DFT results

rutile tin(IV) oxide, Sn-site Mg (MgSn), charge 0, spin 1, about C2v symmetry, nucleus: Sn with 6 O at 2.03 to 2.08 Å, 3.58 Å from the atom with the most spin, mean of 4 alike by r2SCAN on HSE06 geometries (remark: the isotropic part lacks core polarization) => isotropic ¹¹⁹Sn hyperfine coupling constant A_iso 21.9 MHz, A_dip(¹¹⁹Sn) (A∥ = A_iso + 2A_dip) -0.55 MHz